Computed values

* monoclinic zirconia in P21/c, no. 14, germanium on the zirconium site neighboring hafnium on the zirconium site, charge -2, atom: Hf with 7 O at 2.05 to 2.26 Å, part of the defect: r2SCAN ΔSCF (remark: such values missed their lab check, which had only other elements; the frozen core may make Hf's shifts 10 to 20% too large) Hf 4f XPS chemical shift vs. Hf on the Zr site (q = 0) -0.39 eV, initial-state term of ΔEB(Hf 4f) (reference: Hf on the Zr site, defect charge 0) -0.31 eV, final-state component of the Hf 4f CLS (vs. Hf_Zr with q = 0) -0.08 eV
* cubic yttrium oxide in Ia-3, no. 206, germanium on the yttrium site neighboring an interstitial hydrogen atom, charge -1, spin 1/2, on the Y site with 6 O at a mean 2.28 Å, about C1 symmetry: HSE06 (remark: this charge is never the stable one) total spin population on the Ge atoms 0.45 electrons, total spin population on the H atoms 0.14 electrons, total spin population on the O atoms 0.28 electrons, total spin population on the Y atoms 0.12 electrons
* clean β-Si3N4(0001) surface, surface Si atom (bonded to 3 N, and to O of the adsorbate; 0.2 Å below the adsorbate-free surface's top heavy atom; one of 2 alike) beside reacted H2O2 (split into 2 × OH (on Si)), coverage 0.67 per nm²: HSE06 ΔSCF on r2SCAN+rVV10 geometries (remark: its lab check passed, but had no case like this; the surface is metastable, as it has a lower form; other products may be lower) Si 2p3/2 BE (vs. E_vac of the adsorbate-free surface, one-point calibration to experiment) 106.83 eV, silicon 2p3/2 core-electron binding energy shift (ΔCEBE) from the same level in the substrate 0.01 eV
* HZO in Pc, no. 7, lanthanum on the hafnium site neighboring tungsten on the hafnium site, polar orthorhombic phase, Hf and Zr in alternate (001) planes, charge -1, spin 1, about C1 symmetry, nucleus: O with 1 W at 2.07 Å, 1 Hf at 2.14 Å and 1 Zr at 2.15 Å, 2.07 Å from the atom with the most spin: HSE06 isotropic hyperfine interaction with the oxygen-17 nucleus 1.85 MHz, ¹⁷O anisotropic hfi parameter (A∥ − a)/2 2.05 MHz, N↑ − N↓ in the atom's Voronoi cell 0.064 electrons, PAW-sphere s spin population of the atom -0.001 electrons, site-projected net spin of p character (PAW sphere) 0.011 electrons
* polar orthorhombic hafnium oxide in Pca21, no. 29, magnesium on the hafnium site neighboring the oxygen vacancy, charge +1, spin 1/2, on the O site with 3 Hf at a mean 2.10 Å, about C1 symmetry, nucleus: Hf with 7 O at 2.09 to 2.21 Å, 2.14 Å from the atom with the most spin: r2SCAN on HSE06 geometries (remark: this charge is never the stable one; the electron may be partly the host's own) N↑ − N↓ in the atom's Voronoi cell -0.013 electrons
* binding of the H2PO4⁻ anion to [La(H2PO4)(H2O)8]²⁺ yielding [La(H2PO4)2(H2O)6]⁺ + 2 H2O in water, ligand, in any protonation state: phosphate: r2SCAN-D4/SMD//B3LYP-D4 with 12 explicit outer waters (remark: the same calculation in ωB97M-V/SMD missed its lab check; the method's mean absolute error on like measurements is 2.9 log units) binding constant expressed as log10 K at 25 °C 2.2
* corundum (alumina), nickel on the aluminum site, charge 0, spin 1/2, about C1 symmetry, nucleus: O with 3 Al at 1.83 to 1.93 Å and 1 Ni at 1.96 Å, 1.96 Å from the atom with the most spin: HSE06 isotropic hyperfine interaction with the oxygen-17 nucleus -45.8 MHz, ¹⁷O anisotropic hfi parameter (A∥ − a)/2 -11.3 MHz, CQ(¹⁷O) 2.89 MHz, EFG asymmetry parameter η 0.84, N↑ − N↓ in the atom's Voronoi cell 0.059 electrons, PAW-sphere s spin population of the atom 0.006 electrons
* clean anatase TiO2(101), surface O atom (bonded to 2 Ti, and to Ta of the adsorbate; 0.1 Å above the adsorbate-free surface's top heavy atom) beside intact adsorbed TaCl5, coverage 0.86 per nm²: r2SCAN ΔSCF on r2SCAN+rVV10 geometries (remark: its lab check passed, but had no case like this) O 1s BE (vs. E_vac of the adsorbate-free surface, one-point calibration to experiment) 536.17 eV, oxygen 1s core-electron binding energy shift (ΔCEBE) from the same level in the substrate 0.59 eV, initial-state contribution to the O 1s core-level shift relative to the substrate peak 0.41 eV, final-state (screening) contribution to the O 1s binding energy shift from the substrate line 0.18 eV
* isolated In adatom on Mg(0001): r2SCAN+rVV10 minimum adatom–Mg distance in the ground-state adsorption geometry 3.09 Å, zad − z_top(clean) at the lowest-energy site 2.38 Å, abs(μ_spin) on the adatom (Hirshfeld, lowest site) 0.00 Bohr magnetons
* wurtzite gallium nitride, indium on the gallium site neighboring the nitrogen vacancy, charge +2, spin 1/2, about Cs symmetry, nucleus: Ga with 4 N at 1.92 to 2.01 Å, 5.19 Å from the atom with the most spin: PBEsol on HSE06 geometries ⁶⁹Ga nuclear quadrupole coupling eQV_zz/h 19.0 MHz, N↑ − N↓ in the atom's Voronoi cell 0.004 electrons
* C in Fd-3m, Sn on C's site next to interstitial C, charge -2, Cs symmetry: HSE06 at r2SCAN's lattice (remark: the defect has a further local mode, which wasn't calculated) mean C–C distance (defect C to 2 neighbours) 1.348 Å
* amorphous Ga-Zn oxide (Ga:Zn = 5:1), O atom (neighbours Ga at 1.81 Å (which has 3 O), Ga at 1.88 Å (4 O), Ga at 1.97 Å (5 O); 1.96 Å from the defect) at an O vacancy with one H 2.3 Å away (charge 0; as H on metal; the missing O was bonded to 3 Ga; the metals nearest to the vacant site are Ga at 1.6 Å, Ga at 1.7 Å, Ga at 1.9 Å, Zn at 3.2 Å and Ga at 3.3 Å): HSE06 on r2SCAN geometries (remark: a learned potential made the glass; this form is never the stable one in HSE06) integrated s spin density within the atom's PAW sphere 0.005 electrons, spin-up minus spin-down p occupancy of the atom's PAW sphere 0.078 electrons